Simulation summary

| crystal | symmetry | method | refractive index at 589 nm (at 7° from c) | refractive index at 589 nm (nearly perpendicular to the bc plane) | refractive index at 589 nm (along b) |
|---|---|---|---|---|---|
| K2HgNpS4 | #10 | r²SCAN+rVV10 shifted to the HSE06 gap | 2.32 | 2.48 | 2.77 |